First-principles data

compound & symmetry & theory & Im ε$_{inter}$ at ħω = 0.5 eV & Im ε$_{inter}$ at ħω = 0.75 eV & Im ε$_{inter}$ at ħω = 1 eV & Im ε$_{inter}$ at ħω = 1.25 eV & Im ε$_{inter}$ at ħω = 1.5 eV & Im ε$_{inter}$ at ħω = 2 eV \\
\hline
Pd$_{4}$Cu$_{3}$Sn & P4/mmm, No. 123 & r²SCAN & 49 & 43 & 33 & 28 & 23 & 15 \\
BaCuP & Cmcm, No. 63 & r2SCAN+rVV10 & 6.2 & 5.5 & 4.8 & 4.3 & 7.2 & 7.3 \\